{"formula": "TiRu3O8 (titanium ruthenium oxide)", "sg": "Immm", "xc": "DFT-PBE", "average DOS within approximately ±0.4 eV of the Fermi level [states/eV per atom]": 0.636}
{"formula": "Ag", "sg": "Im-3m", "xc": "r2SCAN+D3(BJ)", "remark": "doubtful", "average DOS within approximately ±0.4 eV of the Fermi level [states/eV per atom]": 0.255}
{"formula": "R8 Ge", "sg": "R-3", "case": "Al substituting for Ge (site 1 of 2), 1 in 32", "xc": "DFT-PBEsol", "average DOS within approximately ±0.4 eV of the Fermi level [states/eV per atom]": 0.156}
{"formula": "NaCl-type lanthanum antimonide", "case": "neutral point defect v_Sb, 32-atom simulation cell", "xc": "DFT (LDA)", "average DOS within approximately ±0.4 eV of the Fermi level [states/eV per atom]": 0.322}